Compound; Case; Functional; Remark; Result
gas-phase dissociation ZnEt2(OMe2) → ZnEt(OMe2) + C2H5; -; B2GP-PLYP-D3(BJ)//ωB97X-D3(BJ); not checked against measurements; bond strength (BDE, 0 K) 2.85 eV
2×1-reconstructed clean Si(001); reaction GeH4(g) → GeH3* + H* (dissociative adsorption) at facing atoms of two dimer rows (bare Si and bare Si), 2.36 nm² cell; r²SCAN+rVV10; -; "TS distance between the Ge and Si atoms that become bonded 3.22 Å; TS distance between the H and Si atoms that become bonded 1.70 Å; TS bond length of the Ge–H bond that is cleaved 1.72 Å; lower bound on the TS imaginary frequency 56 cm⁻¹"